Simulation summary

| crystal | space group | theory | mean distance d<sub>avg</sub> of the 6 nearest atoms from the Se site [Å] |
|---|---|---|---|
| monoclinic ordered Mg<sub>0.25</sub>Cd<sub>0.75</sub>Se | No. 11 | r2SCAN | 2.821 |
| monoclinic Sc<sub>6</sub>TeSe<sub>4</sub> | No. 12 | r2SCAN | 2.716 |